Calculated properties

Within DD-PBE0 on HSE06 geometries, Si on Al's site next to Zn on Al's site in alpha-Al2O3 (R-3c) (charge -1, spin 1/2, about C1 symmetry, nucleus: O with 3 Al at 1.80 to 1.92 Å, 2.32 Å from the atom with the most spin) (remark: this charge is never the stable one) is found to have an isotropic ¹⁷O hyperfine constant A_iso of -96.2 MHz, an electron–nuclear dipolar coupling constant T for ¹⁷O (A∥ = A_iso + 2T) of -11.4 MHz, an oxygen-17 quadrupole coupling constant (QCC) of 2.64 MHz and a spin density integrated over the atom's Voronoi cell of 0.083 electrons.
Within HSE06, Nb_Zr in monoclinic ZrO₂ (charge -1, spin 1, about C1 symmetry, nucleus: O with 3 Zr at 2.13 to 2.24 Å and 1 Nb at 2.21 Å, 2.21 Å from the atom with the most spin) is found to have an isotropic ¹⁷O hyperfine constant A_iso of 0.65 MHz, an electron–nuclear dipolar coupling constant T for ¹⁷O (A∥ = A_iso + 2T) of -2.24 MHz, an oxygen-17 quadrupole coupling constant (QCC) of -0.88 MHz, a η of 0.49, a spin density integrated over the atom's Voronoi cell of 0.058 electrons and a N_p↑ − N_p↓ in the atom's PAW sphere of 0.010 electrons.
Ta_Hf-Zr_Hf in o-HfO₂ (No. 29) (charge -1, spin 1, about C1 symmetry, nucleus: O with 1 Hf at 2.01 Å, 1 Zr at 2.08 Å and 1 Ta at 2.16 Å, 2.16 Å from the atom with the most spin) was studied in PBEsol on HSE06 geometries (remark: the electron may be partly the host's own), where its isotropic ¹⁷O hyperfine constant A_iso equals 0.83 MHz, its electron–nuclear dipolar coupling constant T for ¹⁷O (A∥ = A_iso + 2T) equals 1.16 MHz, its oxygen-17 quadrupole coupling constant (QCC) equals 1.66 MHz and its spin density integrated over the atom's Voronoi cell equals 0.071 electrons.
Within r2SCAN on HSE06 geometries, Ag on Ti's site in tetragonal SrTiO3 (I4/mcm) (charge -1, spin 1, about C1 symmetry, nucleus: O with 2 Ti at 1.93 to 1.98 Å and 2 Sr at 2.61 to 2.67 Å, 5.85 Å from the atom with the most spin, mean of 2 alike) (remark: some of the distortion may be the host's own; in a test radical the isotropic part was over 25% off the all-electron value) is found to have an isotropic ¹⁷O hyperfine constant A_iso of -3.30 MHz and an electron–nuclear dipolar coupling constant T for ¹⁷O (A∥ = A_iso + 2T) of -1.18 MHz.
Within DD-PBE0 on HSE06 geometries, O_N-V_B in BN (No. 216) (charge +1, spin 3/2, about C3v symmetry, nucleus: O with 3 B at 1.55 Å, part of the defect, 2.81 Å from the atom with the most spin) (remark: a state with opposed spins is lower; not HSE06's ground state) is found to have an isotropic ¹⁷O hyperfine constant A_iso of -9.05 MHz, an electron–nuclear dipolar coupling constant T for ¹⁷O (A∥ = A_iso + 2T) of -3.25 MHz, an oxygen-17 quadrupole coupling constant (QCC) of 6.29 MHz and a spin density integrated over the atom's Voronoi cell of 0.059 electrons.
Within PBEsol on HSE06 geometries, Ti on Mg's site next to a vacancy of Mg in MgO (Fm-3m) (charge +1, spin 1/2, about Cs symmetry, nucleus: O with 6 Mg at 2.08 to 2.14 Å, 2.94 Å from the atom with the most spin, mean of 2 alike) (remark: HSE06, which gave the structure, may spread the hole too far) is found to have an isotropic ¹⁷O hyperfine constant A_iso of -1.15 MHz, an electron–nuclear dipolar coupling constant T for ¹⁷O (A∥ = A_iso + 2T) of -6.00 MHz, an oxygen-17 quadrupole coupling constant (QCC) of -0.72 MHz and a spin density integrated over the atom's Voronoi cell of 0.037 electrons.
Mg_Si-Naᵢ in low quartz (SiO₂) (charge 0, spin 1/2, about C1 symmetry, nucleus: O with 2 Si at 1.62 Å, 2.6 Å from the atom with the most spin) was studied in r2SCAN on HSE06 geometries (remark: in a test radical the isotropic part was over 25% off the all-electron value), where its isotropic ¹⁷O hyperfine constant A_iso equals -11.2 MHz and its electron–nuclear dipolar coupling constant T for ¹⁷O (A∥ = A_iso + 2T) equals -7.56 MHz.
Within PBEsol on HSE06 geometries, Mg_In-Mg_In in cubic In₂O₃ (charge -1, spin 1/2, on the In site with 6 O at a mean 2.18 Å and the In site with 6 O at a mean 2.19 Å, about C1 symmetry, nucleus: O with 3 In at 2.14 to 2.20 Å and 1 Mg at 2.18 Å, 2.8 Å from the atom with the most spin) (remark: this charge is never the stable one) is found to have an isotropic ¹⁷O hyperfine constant A_iso of -1.50 MHz, an electron–nuclear dipolar coupling constant T for ¹⁷O (A∥ = A_iso + 2T) of -8.34 MHz, an oxygen-17 quadrupole coupling constant (QCC) of 3.63 MHz and a spin density integrated over the atom's Voronoi cell of 0.051 electrons.
Within HSE06, Al_Zr-Y_Zr in HfZrO₄ (No. 7) (polar orthorhombic phase, Hf and Zr in alternate (001) planes, charge -1, spin 1/2, about C1 symmetry, nucleus: O with 1 Al at 1.91 Å, 1 Hf at 2.30 Å and 1 Y at 2.58 Å, with the most spin) (remark: this charge is never the stable one) is found to have an isotropic ¹⁷O hyperfine constant A_iso of -50.9 MHz, an electron–nuclear dipolar coupling constant T for ¹⁷O (A∥ = A_iso + 2T) of -113 MHz, an oxygen-17 quadrupole coupling constant (QCC) of -12.1 MHz, a η of 0.46, a spin density integrated over the atom's Voronoi cell of 0.739 electrons and a N_s↑ − N_s↓ in the atom's PAW sphere of 0.012 electrons.
Y_Ti in rutile TiO₂ (No. 136) (charge 0, spin 1/2, about C1 symmetry, nucleus: O with 3 Ti at 1.94 to 2.00 Å, 2.76 Å from the atom with the most spin) was studied in DD-PBE0 on HSE06 geometries, where its isotropic ¹⁷O hyperfine constant A_iso equals -4.38 MHz, its electron–nuclear dipolar coupling constant T for ¹⁷O (A∥ = A_iso + 2T) equals -4.46 MHz and its spin density integrated over the atom's Voronoi cell equals 0.025 electrons.
Cd_Sn in tetragonal rutile SnO₂ (charge -1, spin 1/2, about C2h symmetry, nucleus: O with 2 Sn at 2.04 Å and 1 Cd at 2.15 Å, with the most spin, mean of 2 alike) was studied in HSE06, where its isotropic ¹⁷O hyperfine constant A_iso equals -45.5 MHz, its electron–nuclear dipolar coupling constant T for ¹⁷O (A∥ = A_iso + 2T) equals -42.6 MHz, its oxygen-17 quadrupole coupling constant (QCC) equals 8.43 MHz, its η equals 0.37, its spin density integrated over the atom's Voronoi cell equals 0.263 electrons and its N_s↑ − N_s↓ in the atom's PAW sphere equals 0.007 electrons.
Y on La's site in hexagonal La2O3 (P-3m1) (charge +1, spin 1/2, about C1 symmetry, nucleus: O with 1 Y at 2.26 Å and 3 La at 2.38 to 2.49 Å, 3.01 Å from the atom with the most spin) was studied in HSE06, where its isotropic ¹⁷O hyperfine constant A_iso equals -3.93 MHz, its electron–nuclear dipolar coupling constant T for ¹⁷O (A∥ = A_iso + 2T) equals -5.65 MHz, its oxygen-17 quadrupole coupling constant (QCC) equals -1.01 MHz, its η equals 0.16, its spin density integrated over the atom's Voronoi cell equals 0.030 electrons and its N_s↑ − N_s↓ in the atom's PAW sphere equals 0.001 electrons.
Al on Ga's site next to Li on Ga's site in β-Ga2O3 (C2/m) (charge -1, spin 1/2, on the Ga site with 4 O at a mean 1.84 Å and the Ga site with 6 O at a mean 2.00 Å, about C1 symmetry, nucleus: O with 2 Ga at 1.78 to 1.84 Å and 1 Li at 1.83 Å, 2.94 Å from the atom with the most spin) was studied in HSE06, where its isotropic ¹⁷O hyperfine constant A_iso equals -2.96 MHz, its electron–nuclear dipolar coupling constant T for ¹⁷O (A∥ = A_iso + 2T) equals -3.29 MHz, its oxygen-17 quadrupole coupling constant (QCC) equals -5.89 MHz, its η equals 0.64, its spin density integrated over the atom's Voronoi cell equals 0.017 electrons and its N_s↑ − N_s↓ in the atom's PAW sphere equals 0.001 electrons.
Within PBEsol on HSE06 geometries, Hf_Y-N_O in cubic Y₂O₃ (charge -1, spin 1/2, on the Y site with 6 O at a mean 2.28 Å, about C1 symmetry, nucleus: O with 4 Y at 2.22 to 2.29 Å, 4.16 Å from the atom with the most spin) is found to have an isotropic ¹⁷O hyperfine constant A_iso of -14.1 MHz, an electron–nuclear dipolar coupling constant T for ¹⁷O (A∥ = A_iso + 2T) of -2.85 MHz, an oxygen-17 quadrupole coupling constant (QCC) of -0.88 MHz and a spin density integrated over the atom's Voronoi cell of 0.058 electrons.
Within r2SCAN on HSE06 geometries, Ni on Hf's site in HfSiO4 (I41/amd) (charge -2, spin 1, about C2v symmetry, nucleus: O with 1 Si at 1.61 Å, 1 Ni at 2.07 Å and 1 Hf at 2.18 Å, 2.07 Å from the atom with the most spin, mean of 2 alike) (remark: in a test radical the isotropic part was over 25% off the all-electron value) is found to have an isotropic ¹⁷O hyperfine constant A_iso of -25.4 MHz and an electron–nuclear dipolar coupling constant T for ¹⁷O (A∥ = A_iso + 2T) of -3.64 MHz.
Hf_Ge-N_O in α-quartz GeO₂ (charge +1, spin 1, about C1 symmetry, nucleus: O with 2 Ge at 1.74 Å, 3.04 Å from the atom with the most spin) was studied in r2SCAN on HSE06 geometries (remark: in a test radical the isotropic part was over 25% off the all-electron value), where its isotropic ¹⁷O hyperfine constant A_iso equals -4.87 MHz and its electron–nuclear dipolar coupling constant T for ¹⁷O (A∥ = A_iso + 2T) equals -1.32 MHz.